Computed values

- trigonal Na2SnF6 in P-31m, Mg dopant on a Na site (Mg_Na), 1 in 6: DFT-HSE06 calculated largest energy gap near the Fermi level 6.547 eV, calculated energy gap between occupied and unoccupied states 0.000 eV
- monoclinic LaAuS2 in C2/m, Pr dopant on a La site (Pr_La), 1 in 9: DFT-HSE06 (remark: 4f levels left out) calculated largest energy gap near the Fermi level 2.468 eV, calculated energy gap between occupied and unoccupied states 2.468 eV
- ZnIn2S4, neutral vacancy on the S sublattice (V_S) (next to 3 Zn) in a sheet, 28-atom cell: DFT (LDA) calculated largest energy gap near the Fermi level 1.134 eV, calculated energy gap between occupied and unoccupied states 0.000 eV
- cubic Y2O3 in Ia-3, As substituting for O, 1 in 24: RS-DDH calculated largest energy gap near the Fermi level 2.599 eV, calculated energy gap between occupied and unoccupied states 2.599 eV, total magnetic moment per cell 1 μ_B, maximum site-projected spin moment 0.304 μ_B; vs experiment: undoped Y2O3 (cubic, Ia-3): band gap = 5.6 eV
- trigonal In4Ga2As3Sb3 in P3m1: r²SCAN0 (remark: doubtful) calculated largest energy gap near the Fermi level 0.419 eV, calculated energy gap between occupied and unoccupied states 0.419 eV
- rhombohedral Pb2ZrTiO6 in R3m: DD-r²SCANH calculated largest energy gap near the Fermi level 4.233 eV, calculated energy gap between occupied and unoccupied states 4.233 eV
- rhombohedral Ba2La2CoTe2O12 in R-3, neutral vacancy on the La sublattice (V_La), 38-atom cell: r²SCAN+rVV10 (remark: doubtful: the run may have ended in a false, metastable or unconverged electronic or spin state) calculated largest energy gap near the Fermi level 0.481 eV, calculated energy gap between occupied and unoccupied states 0.000 eV
- orthorhombic ZnSiO3 in Ibam, Sn dopant on a Si site (Sn_Si), 25% Sn: DFT-HSE06 calculated largest energy gap near the Fermi level 4.409 eV, calculated energy gap between occupied and unoccupied states 4.409 eV
- monoclinic CsHgFCl2 in P21/m, S dopant on a F site (S_F), 1 in 6: DFT-HSE06 calculated largest energy gap near the Fermi level 2.305 eV, calculated energy gap between occupied and unoccupied states 2.305 eV, total magnetic moment per cell 1 μ_B, maximum site-projected spin moment 0.543 μ_B
- tetragonal AgCuCdGeSe4 in I-4, Zn dopant on an Ag site (Zn_Ag), 1 in 4: DFT-r2SCAN calculated largest energy gap near the Fermi level 0.269 eV, calculated energy gap between occupied and unoccupied states 0.000 eV
- rhombohedral In2Ga2S3Se in R3m: r²SCANh calculated largest energy gap near the Fermi level 1.770 eV, calculated energy gap between occupied and unoccupied states 1.770 eV
- cubic perovskite TlMnCl3 in Pm-3m: DFT-HSE06 calculated largest energy gap near the Fermi level 4.950 eV, calculated energy gap between occupied and unoccupied states 4.950 eV, maximum site-projected spin moment 4.556 μ_B; vs experiment: TlMnCl3 (phase not stated): ordered moment = 4.7 μB (for Mn, 77 K)